1. GeSiS₃ (P2₁/c), Si monovacancy (VSi): r2SCAN+rVV10 with HSE06 band edges (remark: further charges may be stable) (0/-1) CTL above the VBM 0.99 eV, (0/-1) CTL below the CBM 1.90 eV, (-1/-2) CTL above the VBM 1.04 eV, (-1/-2) CTL below the CBM 1.86 eV, (-2/-4) CTL above the VBM 2.03 eV, (-2/-4) CTL below the CBM 0.87 eV
2. WMo3S8 (P-6m2), neutral W vacancy, W-rich: r2SCAN+rVV10 unrelaxed formation energy E_f 7.04 eV, variation of the total magnetic moment 0.0 Bohr magnetons
3. BiAuO₃ (Pnma): r2SCAN+rVV10 exfoliation energy 46.7 meV/Å^2, layer exfoliation energy (ΔE_exf) 181 meV per atom, monolayer IP 5.84 eV, single-layer electron affinity 4.52 eV
4. Ni₀.₇₅Zn₀.₂₅CO₃ (R3̄c), random substitutional alloy: r2SCAN+U ΔH_mix 0.6 meV per atom, enthalpic interaction parameter 0.015 eV per shared site, net spin magnetic moment per atom 0.00 μB per atom, mass density 4.40 g/cm3, relative excess volume V^E/V_Vegard 0.0 %
5. C40 TaGe₂(0001) surface, terminated by TaGe₂ over TaGe₂: DFT-r2SCAN scalar surface stress ½ Tr f (positive if tensile) 3.2 N/m
6. LaBi₃Se₆ (P2₁/m), La antisite on the Bi site (LaBi), Wyckoff position 2e (0.97, 0.25, 0.69), at the chemical potential limit most favorable to the defect: r2SCAN+rVV10 with HSE06 band edges defect formation energy at mid-gap 0.07 eV
7. Ag2FeSnSe4 (Pmn21), (110) surface, ending in FeSe over Se: r2SCAN+rVV10 E_surf 0.37 J/m^2
8. Ga₄SnO₇ (Pmn2₁), In incorporated on the Sn sublattice (InSn), at the chemical potential limit most favorable to the defect: r2SCAN with HSE06 band edges defect formation energy at mid-gap 1.19 eV
9. AgGa₀.₆₃₃Al₀.₃₆₇O₂ (R3̄m), random substitutional alloy: DFT-r2SCAN formation enthalpy -1.70 eV atom⁻¹
10. Sr₂SiTe₂S₂(101̄) surface (P2₁/m), terminated by Sr over Te: r2SCAN+rVV10 out-of-plane displacement of outer strontium atoms (positive away from the slab centre) -0.29 Å
11. BaV₈O₂₁ (P1̄), H interstitial defect (Hᵢ), at the chemical potential limit most favorable to the defect: r2SCAN with HSE06 band edges formation energy at the VBM for charge state +1 -2.21 eV, formation energy at the VBM for charge state 0 0.16 eV
12. CrIr₃(100) surface (Pm3̄m), terminated by CrIr over 2 Ir and, on the other side, terminated by 2 Ir over CrIr: DFT-r2SCAN mean surface energy γ 3.24 J/m^2, mean direction-averaged surface stress (tensile positive) 2.2 N/m
13. Cu₂HgSnSeS₃(110) surface (Cm), terminated by Hg over Se: DFT-r2SCAN WF 5.46 eV
14. BeAl2SiN4 (I-42m), Mn on Al's site: DFT-HSE06 (+2/+1) CTL above the VBM 0.95 eV, (+2/+1) CTL below the CBM 3.74 eV, (+1/0) CTL above the VBM 1.65 eV, (+1/0) CTL below the CBM 3.04 eV, (0/-1) CTL above the VBM 2.53 eV, (0/-1) CTL below the CBM 2.16 eV
15. ZnInPS (R3m), In on Zn's site: DFT-HSE06 (remark: further charges may be stable) (+1/-1) CTL above the VBM 1.67 eV, (+1/-1) CTL below the CBM 0.02 eV
16. Ba3Sn2P4 (P21/c), self-trapped hole: r2SCAN+rVV10 (remark: no self-trapped carrier was found) self-trapping energy 0.00 eV